free-standing (110) slab of tetragonal (P42/nmc) Hf0.5Zr0.5O2 with 2 cation layers, indexed on a 3.6 × 3.6 × 5.2 Å cell, Hf and Zr in alternate planes, in-plane lattice relaxed, with areas as cut, bare by r2SCAN+rVV10 (remark: not checked against measurements; the film left that phase as it relaxed, and what it became depends on the search) => mean cation–anion bond length in cation layer 1 (numbered from the surface, average of the two faces) 2.049 Å
a free-standing (001) film of 10 cation layers cut from rutile (P42/mnm) TiO2, 2×2 cell, with 4 × (O replaced by 2 F) on each face per 84 Å² cell by r2SCAN+rVV10 (remark: not checked against measurements) => mean cation–anion bond length in cation layer 1 (numbered from the surface, average of the two faces) 1.841 Å, mean cation–anion bond length in cation layer 2 (numbered from the surface, average of the two faces) 1.918 Å, mean cation–anion bond length in cation layer 3 (numbered from the surface, average of the two faces) 1.942 Å, mean cation–anion bond length in cation layer 4 (numbered from the surface, average of the two faces) 1.948 Å, mean cation–anion bond length in cation layer 5 (numbered from the surface, average of the two faces) 1.950 Å
freestanding (101)-oriented ZrO2 thin film 5 cation layers thick, cut from the ferroelectric orthorhombic Pca2_1 phase, polar axis c, bare by r2SCAN+rVV10 (remark: not checked against measurements; it may have no barrier to the lower form; only metastable) => mean cation–anion bond length in cation layer 1 (numbered from the positively polarized face) 2.040 Å, mean cation–anion bond length in cation layer 2 (numbered from the positively polarized face) 2.160 Å, mean cation–anion bond length in cation layer 3 (numbered from the positively polarized face) 2.139 Å, mean cation–anion bond length in cation layer 4 (numbered from the positively polarized face) 2.143 Å, mean cation–anion bond length in cation layer 5 (numbered from the positively polarized face) 2.071 Å
free-standing 6-cation-layer (01-11) slab of hexagonal P-3m1 La2O3, indexed on a 3.9 × 3.9 × 6.1 Å cell, 2×1 cell, with 1 × (3 O replaced by 2 N) on each face per 55 Å² cell by r2SCAN+rVV10 (remark: not checked against measurements) => mean cation–anion bond length in cation layer 1 (numbered from the surface, average of the two faces) 2.390 Å, mean cation–anion bond length in cation layer 2 (numbered from the surface, average of the two faces) 2.471 Å, mean cation–anion bond length in cation layer 3 (numbered from the surface, average of the two faces) 2.450 Å